Calculated properties

We ran r²SCAN+U and HSE06 on Fe2B2O5 in P-1 and found that its ε(0) is 8.7. We ran r²SCAN on FeCo3 in P4/mmm and found that its phonon cutoff frequency is 314 cm⁻¹, its mean vibrational frequency is 219 cm⁻¹, its Debye characteristic temperature from the first moment of the phonon spectrum is 419 K, its maximum phonon gap width Δω_max is 0 cm⁻¹, its vibrational zero-point energy is 40.7 meV/atom and its isochoric specific heat capacity (298 K) is 0.389 J g⁻¹ K⁻¹. We ran r²SCAN on γ-Zn3(PO4)2 (remark: without LO-TO splitting) and found that its highest optical phonon frequency at Γ is 1119 cm⁻¹. We ran r²SCAN+rVV10 on Ba2InGaSe5 in Cmc21 and found that its vibrational Helmholtz energy A_vib at 50 K is 21 meV/atom, its vibrational Helmholtz energy A_vib at 100 K is 15 meV/atom, its vibrational Helmholtz energy A_vib at 200 K is -12 meV/atom, its vibrational Helmholtz energy A_vib at 298 K is -50 meV/atom, its vibrational Helmholtz energy A_vib at 600 K is -211 meV/atom and its vibrational Helmholtz energy A_vib at 1000 K is -485 meV/atom. When CuMnTeO6 in P42nm (at 300 K) is calculated with r²SCAN+U, the frequency at 50% cumulative lattice thermal conductivity for 100 nm grains is 117 cm⁻¹ and the frequency at 90% cumulative lattice thermal conductivity for 100 nm grains is 251 cm⁻¹. We ran r²SCAN+U on GeV2O6 in P-1 (at 300 K) and found that its phonon thermal conductivity in the a direction inside one 100 nm grain is 15 W/(m·K), its lattice contribution to the thermal conductivity along b within one grain of size 100 nm is 5.7 W/(m·K) and its single-grain lattice thermal conductivity κl (c axis, 100 nm grain) is 6.6 W/(m·K). We ran r²SCAN on L21 Zr2TiAl and found that its position of the strongest Raman peak is 172 cm⁻¹. We ran r²SCAN on CuMg2(PO4)2 in P-1 (T = 300 K) and found that its phonon frequency below which 50% of the heat is carried is 82 cm⁻¹ and its phonon frequency below which 90% of the heat is carried is 205 cm⁻¹. When CrGeON in Pmc21 is calculated with r²SCAN and HSE06, the largest squared electromechanical coupling factor for thickness-shear vibration is 3.8 %, the maximum effective transverse piezoelectric coefficient e31,f is 0.67 C/m2 and the (e31,f²/ε)_max is 5.0 GPa. When CsIn5S8 in C2/m is calculated with r²SCAN, the ε(0) is 22.8. We ran r²SCAN + SOC on BiCuOSe in P4/nmm (remark: The undoped crystal's own electrons and holes change the coefficient by 10 μV/K or more up to 10¹⁸ per cm³ at 300 K, up to 10²⁰ at 600 K and up to 10²⁰ at 900 K, and the second set's often at heavier doping and lower temperature too. Those values, of which some even have their sign reversed, hang on the gap, and on giving electrons and holes the same relaxation time. r2SCAN usually makes a gap too narrow. HSE06 gives these bands a gap of 0.72 eV) and found that its undoped conductivity σ divided by scattering time τ at 300 K is 0.043 ×10¹⁸ per Ω m s, its undoped conductivity σ divided by scattering time τ at 600 K is 0.96 ×10¹⁸ per Ω m s and its undoped conductivity σ divided by scattering time τ at 900 K is 3.4 ×10¹⁸ per Ω m s. We ran r²SCAN + SOC on holes in Ca2InVO6 in P21/c and found that its thermoelectric power at 900 K and a carrier density of 1e+18 cm⁻³ is 894 μV/K, its thermoelectric power at 900 K and a carrier density of 1e+19 cm⁻³ is 696 μV/K, its thermoelectric power at 900 K and a carrier density of 1e+20 cm⁻³ is 497 μV/K and its thermoelectric power at 900 K and a carrier density of 1e+21 cm⁻³ is 300 μV/K. When Ca2ZnBiAs in P21/m (T = 300 K) is calculated with r²SCAN+rVV10, the median mean free path of heat-carrying phonons is 25 nm, the median vg of heat-carrying phonons is 1.8 km/s and the median lifetime of the phonons responsible for heat conduction is 14 ps. We ran r²SCAN on TlAlF4 in C2/c (T = 300 K) and found that its frequency at 50% cumulative lattice thermal conductivity for 100 nm grains is 315 cm⁻¹ and its frequency at 90% cumulative lattice thermal conductivity for 100 nm grains is 505 cm⁻¹. We ran r²SCAN on Ba3MgPt2O9 in P-3m1 and found that its rms vibrational amplitude of oxygen in the c direction at 298 K is 0.101 Å and its u_rms of O perpendicular to c at 298 K is 0.103 Å. When Ba4PdZn3 in Pmm2 is calculated with r²SCAN, the plasma frequency is 2.6 eV, the r.m.s. band velocity at the Fermi level is 0.32 ×10⁶ m/s, the total DOS at the Fermi level (both spins) is 0.88 per eV per atom, the electron–phonon coupling constant λ is 0.72, the λtr is 0.74 and the phonon energy at which the cumulative transport electron-phonon coupling reaches half its total is 5.8 meV.